crystal & space group & system & theory & result \\
\hline
WMo & Ama2 & +0.8% biaxial strain in the (010) plane & r²SCAN & distance from tungsten to the furthest atom in its first coordination sphere 3.122 Å; lattice strain Δd/d$_0$ of the (010) planes -0.713 % \\
MoW$_2$S$_9$ & Cmmm & - & GGA-PBEsol & distance from tungsten to the furthest atom in its first coordination sphere 2.334 Å \\